Calculated properties

When Ca₂MgPd₂ [C2/m] is calculated with optB86b-vdW, the D(E) averaged from about 0.4 eV below to about 0.4 eV above E_F is 0.423 states/eV per atom.
When Al3P2As [C222] is calculated with GFN1-xTB (tight binding) (remark: without LO-TO splitting), the top zone-centre optical mode is 405 1/cm.
When SiGe [I2₁2₁2₁] is calculated with DFT (r2SCAN), the cell volume per atom is 21.3 Å^3/atom.
We ran DFT-PBEsol on GaAl₄As₂Sb₃ [I4̄m2] and found that its calculated minimum direct band gap is 0.858 eV.